Simulation summary

formula  space group  case  theory  remark  result
amorphous InGaZnO₄ generated with a cooling rate of 3 K/ps  -  Zn atom (neighbours O at 1.93, 1.99 and 2.00 Å; H at 1.66 Å; nearest metal Zn at 2.58 Å; 1.66 Å from the defect) at an O vacancy holding one H (charge -1; as H on metal; the missing O was bonded to 1 In, 1 Ga and 1 Zn; nearest metals In at 1.7 Å, Ga at 1.8 Å, Zn at 2.1 Å, Zn at 2.8 Å and Ga at 3.1 Å)  LAK ΔSCF on r2SCAN geometries  not checked against measurements; a learned potential made the glass; metals trap two of the electrons, and in HSE06 such forms are almost never as stable as charge +1; without the cell's charged background, about 0.2 eV higher per unit of positive charge  Zn 2p binding energy relative to the average for zinc in the defect-free film -0.01 eV
α-cristobalite SiO₂(101) at a surface fluorine coverage of 4.9 nm⁻²  -  O atom (bonded to O and Si of the surface) of adsorbed atomic O, coverage 0.61 per nm²  r2SCAN ΔSCF on r2SCAN+rVV10 geometries  not checked against measurements; a bond of the surface opens  initial-state O 1s chemical shift referenced to O bonded to 2 H atoms in the free H₂O molecule 3.07 eV
otherwise Cl-covered Si(001)-2×1  -  reaction H* + H* → H2(g) (recombinative desorption) at the two atoms of one dimer (Si-H and Si-H), 2.36 nm² cell  HSE06-D3(BJ)//r2SCAN+rVV10 with a CCSD(T) cluster correction  r2SCAN+rVV10 missed its lab check on barriers  barrier height 2.86 eV; Ea,rev (from adsorbed products) 0.69 eV
amorphous Si3N4 with 4.3 F and 4.3 NH per nm²  -  etch step (*N)SiF3 + HF(g) + HF(g) → *NH + HF(g) + SiF4(g) (HF breaking the last Si-N back bond, with a second HF as the proton's relay; once the site has reacted with 2 HF), at the Si that starts bonded to F at 1.57, F at 1.57, F at 1.58 and N at 1.68 Å, whose 1.68 Å bond breaks, 1.16 nm² cell  r2SCAN+rVV10  its edge-sharing tetrahedra may be unusually reactive; one patch of a glass that a learned potential made; one site of one small amorphous model; the reference surface relaxed to a lower form; the surface is metastable, as it has a lower form  vacuum-referenced energy of the slab's highest occupied state after reaction and desorption of any volatile product -5.73 eV; position of the slab's lowest empty electronic level after the step and loss of any gaseous product (vacuum level set to zero) -1.53 eV; outward dipole difference per cell, μ_final − μ_initial, between the surfaces after and before the step, with any gaseous product desorbed 0.42 e Å
F/a-Al₂O₃ at 7.2 F atoms nm⁻²  -  surface Al atom (bonded to 2 F and 2 O; 1.0 Å below the surface's top heavy atom)  HSE06 ΔSCF on r2SCAN+rVV10 geometries  its lab check passed, but had no case like this; one small patch, and a learned potential made the glass; the surface is metastable, as it has a lower form  aluminum 2p3/2 core-electron binding energy shift (ΔCEBE) from the same level in the substrate 0.00 eV
Ru  P6₃/mmc, hexagonal  substitutional Mg on the Ru site at a prismatic ⟨a⟩ edge dislocation, Burgers vector 1/3⟨11-20⟩, line along [0001], glide plane (1-100), one defect per 8.5 Å of line  PBEsol  -  distance between Mg and its closest neighboring atom at the core 2.66 Å; Löwdin charge on Mg at the dislocation core 1.13 e; distance r from the core center, most stable site 1.6 Å; excess Voronoi volume of the lowest-energy site, evaluated in the undecorated dislocation core 21.2 %
reaction of adsorbed AlH(CH₃)₂Cl with adsorbed Ti(CH₃)Cl₂ to give adsorbed Ti(CH₃)₂Cl₂ and adsorbed AlH(CH₃)Cl on Al-terminated γ-TiAl(110)  -  -  optB88-vdW//rev-vdW-DF2  this method puts whole depositions too far uphill; a bond is so stretched that an adsorbate may be little more than its pieces  reaction energy relative to isolated adsorbed species, without coadsorbate interactions -0.43 eV
SnF₄(001)  -  reaction SnH* + 3 F* → Sn vacancy + SnHF3(g) at a top Sn atom (originally bonded to 6 F), 1.65 nm² cell  rev-vdW-DF2//r2SCAN+rVV10  not checked against measurements; a state may be metastable  desorption energy of the etching product 3.27 eV
monoclinic HfO2  P21/c  interstitial Ti, net spin 1 μB at charge -1 and 0 μB at charge -2  DD-r2SCAN  the host also self-traps holes; such values missed their lab check  vertical emission energy for radiative hole capture at charge state -2 5.37 eV
substitutional Al on the Ni sublattice at the Σ9 (221)/[11̄0] STGB in CsCl-type NiAl  -  one antisite atom per 0.74 nm²  PBEsol  not checked against measurements; the cut leaves faces that lie above the crystal's plain ones  Rice-Wang change in reversible work of separation per antisite atom (negative if embrittling), antisite atom at its energetically preferred site on either cleaved surface -0.98 eV
reaction MoHCp(CO)3* → MoH(cyclo[CCHCHCHCH])(CO)3* + H* on Mo(110)  -  -  optB88-vdW//rev-vdW-DF2  the same calculation in rev-vdW-DF2 missed its lab check; a much lower path may exist; it probably has a faster way to split  ETS − EIS, with the adsorbed reactant as initial state 1.82 eV; saddle-point energy with respect to the gaseous reactant -3.42 eV
LaScO₃ crystallized in a perovskite lattice  -  (001) film at -1% biaxial strain, space group P21/m  DD-PBE0 on r2SCAN+rVV10 geometries  not checked against measurements  calculated energy band gap 6.1 eV
atomic N adsorbed on Ge(100)-(2×1), with one OH and one H on each dimer, and every OH on the same side of the row  -  coverage 0.78 per nm²  r2SCAN+rVV10  the gap nearly closes, so it's sensitive to the cell and method; at best metastable, as a reacted form is lower in r2SCAN+rVV10; a bond of the surface opens  distortion energy of the surface on adsorption 0.99 eV; adsorbate-surface interaction energy relative to the deformed fragments -4.47 eV; nonlocal correlation contribution to the adsorption energy (dispersion) -0.08 eV; adsorption ΔZPE 0.08 eV; maximum adsorbate vibrational wavenumber (harmonic approximation) 845 cm^-1
hydroxylated (1̄11) surface of monoclinic ZrO₂ with 4.5 bridging OH groups per nm²  -  Si atom (in Cl3Si; bonded to 3 Cl, and to O of the surface) of the adsorbed product of the step O-H* + SiCl4 → O-SiCl3* + HCl, coverage 0.75 per nm²  r2SCAN ΔSCF on r2SCAN+rVV10 geometries  its lab check passed, but had no case like this; the product may have lower forms  Si 2p3/2 core-level binding energy (CLBE, from the surface's pre-adsorption vacuum level, aligned to one measured peak) 108.01 eV